Within optPBE-vdW, As5P3 (P3m1) is found to have a near-Fermi-level density of states (DOS, window half-width ≈ 0.4 eV) of 0.102 states/eV per atom, a largest normal-mode wavenumber at the simulation cell's Brillouin-zone center of 387.8 cm⁻¹ and an alloy formation energy referenced to the P-3m1 phases of phosphorus and arsenic of 33.93 meV atom⁻¹.
Ca2SrTi2O7 (I4/mmm) was studied in PBEsol, where its V/N equals 12 A^3/atom.
Within G0W0+BSE, AuC2N3 (Cmcm) is found to have a binding energy Eb of the lowest-energy direct exciton of 0.613 eV and a refractive index at 589 nm including excitonic effects of 2.268.
Experimentally, unstrained FeSi2 (orthorhombic β, Cmce) has a band gap of 0.85 eV (298 K, direct). Within HSEsol, tetragonal FeSi2 (ε_[001] = +2%, uniaxial) is found to have a theoretical band gap Eg of 0.0 eV.